Calculated properties

amorphous InGaZnO4 of low density (5.24 g/cm³), Zn atom (bonded to 3 O; to 4 O without the defect; 2.70 Å from the defect) at an O vacancy holding one H (charge +1; as H on metal; the missing O was bonded to 2 Ga and 1 Zn; nearest metals Ga at 1.8 Å, Ga at 2.1 Å, Zn at 2.7 Å, In at 3.6 Å and In at 3.9 Å)
functional: LAK on r2SCAN geometries
remark: such values missed their lab check; a learned potential made the glass
quadrupole coupling C_Q of ⁶⁷Zn: 54.4 MHz